Computed values

CsV3Se3 (P21/m)
functional: r²SCAN+D4
shear modulus: 14 GPa
Young's modulus: 36 GPa

Ca9Nb7O24 (P-1), (100) surface
functional: r2SCAN meta-GGA
surface energy: 1.19 J/m²

GeRu2O6 (P-421m, #113)
functional: r2SCAN meta-GGA
volume: 10.2 Å³ per atom

CsCeBSeO6 (P-1)
functional: a learned potential, on a structure that the potential relaxed and DFT didn't
volume by a learned potential, on a structure that it relaxed and DFT didn't: 15.46 Å³ per atom
formation energy by a learned potential, on a structure that it relaxed and DFT didn't: -2.396 eV per atom
energy above rivals by a learned potential, on a structure that it relaxed and DFT didn't: 95 meV per atom